{"formula": "the reaction CuI* + Si(CH3)3* → Cu* + SiI(CH3)3* on Cu(111)", "xc": "rev-vdW-DF2", "remark": "close to its periodic image, so may depend on the cell's size; the saddle is only one stage's, and another may be higher; DFT didn't follow the whole path", "r(Cu···I) of the scissile bond in the transition structure [angstrom]": 2.71, "I-Si separation at the saddle point for the nascent bond [angstrom]": 3.03, "transition-state imaginary-mode wavenumber with immobile slab atoms, sign dropped [1/cm]": 112, "net Bader charge on the adsorbate in the activated complex [e]": -0.01, "zero-point energy contribution to the forward activation barrier [eV]": -0.01}
{"formula": "reaction between adsorbed Al(N(CH3)2)2 and adsorbed CuI that yields adsorbed Al(N(CH3)2)2I and an adsorbed Cu atom on the Al-terminated (001) surface of θ-CuAl2", "xc": "rev-vdW-DF2", "r(Cu···I) of the scissile bond in the transition structure [angstrom]": 3.01, "Al-I separation at the saddle point for the nascent bond [angstrom]": 2.76, "transition-state imaginary-mode wavenumber with immobile slab atoms, sign dropped [1/cm]": 22, "zero-point energy contribution to the forward activation barrier [eV]": 0.02}